HSE06 + SOC run on CaC2O4 (Pmna), holes (remark: The holes are so heavy that they may hop rather than move in bands, which the calculation assumes) finished: Seebeck coefficient S at T = 300 K and doping concentration 1e+18 cm⁻³ = 746 μV/K, Seebeck coefficient S at T = 300 K and doping concentration 1e+19 cm⁻³ = 548 μV/K, Seebeck coefficient S at T = 300 K and doping concentration 1e+20 cm⁻³ = 350 μV/K, Seebeck coefficient S at T = 300 K and doping concentration 1e+21 cm⁻³ = 153 μV/K
r2SCAN + SOC run on γ-Li2BeSiO4, free carriers (electrons) finished: Seebeck coefficient S at T = 300 K and doping concentration 1e+18 cm⁻³ = -422 μV/K, Seebeck coefficient S at T = 300 K and doping concentration 1e+19 cm⁻³ = -229 μV/K, Seebeck coefficient S at T = 300 K and doping concentration 1e+20 cm⁻³ = -78 μV/K
HSE06 + SOC run on In2HfS3 (P21/m), free carriers (electrons) finished: Seebeck coefficient S at T = 300 K and doping concentration 1e+18 cm⁻³ = -78 μV/K, Seebeck coefficient S at T = 300 K and doping concentration 1e+19 cm⁻³ = -224 μV/K, Seebeck coefficient S at T = 300 K and doping concentration 1e+20 cm⁻³ = -88 μV/K, Seebeck coefficient S at T = 300 K and doping concentration 1e+21 cm⁻³ = -24 μV/K
HSE06 + SOC run on Sr(BrO3)2·H2O (C2/c), free carriers (electrons) finished: Seebeck coefficient S at T = 300 K and doping concentration 1e+18 cm⁻³ = -628 μV/K, Seebeck coefficient S at T = 300 K and doping concentration 1e+19 cm⁻³ = -430 μV/K, Seebeck coefficient S at T = 300 K and doping concentration 1e+20 cm⁻³ = -237 μV/K, Seebeck coefficient S at T = 300 K and doping concentration 1e+21 cm⁻³ = -72 μV/K